{"compound": "tungsten germanide WGe₂", "space_group": "Pnma", "method": "HSE06+SOC", "undoped Seebeck coefficient (c, 300 K) [μV/K]": -6}
{"compound": "barium hafnium sulfide BaHfS₃", "space_group": "Pnma", "method": "HSE06+SOC", "undoped Seebeck coefficient (a, 900 K) [μV/K]": -776, "undoped Seebeck coefficient (b, 900 K) [μV/K]": -836, "undoped Seebeck coefficient (c, 900 K) [μV/K]": -769}
{"compound": "Sn4TeS3", "space_group": "Pm", "method": "HSE06+SOC", "undoped Seebeck coefficient (300 K) [μV/K]": 123, "undoped Seebeck coefficient (900 K) [μV/K]": 34}
{"compound": "Bi₂Se₂S", "space_group": "R3̄m", "method": "HSE06+SOC", "undoped Seebeck coefficient (900 K) [μV/K]": -49}
{"compound": "LiTaO2", "space_group": "P63/mmc", "method": "r2SCAN+SOC", "undoped Seebeck coefficient (900 K) [μV/K]": 573}
{"compound": "Zr3Al4C6", "space_group": "R-3m", "method": "HSE06+SOC", "undoped Seebeck coefficient (c, 300 K) [μV/K]": -6, "undoped Seebeck coefficient (c, 900 K) [μV/K]": -3}
{"compound": "InAl3Te4", "space_group": "P63mc", "method": "r2SCAN+SOC", "remark": "The undoped crystal's own electrons and holes change the coefficient by 10 μV/K or more up to 10¹⁸ per cm³ at 900 K, and the second set's often at heavier doping and lower temperature too. Those values hang on the gap, and on giving electrons and holes the same relaxation time. r2SCAN usually makes a gap too narrow. HSE06 gives these bands a gap of 1.27 eV", "undoped Seebeck coefficient (a, 600 K) [μV/K]": -567}
{"compound": "strontium aluminum germanide Sr₃Al₂Ge₂", "space_group": "Immm", "method": "r2SCAN+SOC", "remark": "The undoped crystal's own electrons and holes change the coefficient by 10 μV/K or more up to 10²¹ per cm³ at 300 K, up to 10²¹ at 600 K and up to 10²¹ at 900 K, and the second set's often at heavier doping and lower temperature too. Those values, of which some even have their sign reversed, hang on the overlap, and on giving electrons and holes the same relaxation time. r2SCAN can close a real gap. HSE06 gives these bands no gap", "undoped Seebeck coefficient (c, 300 K) [μV/K]": -8}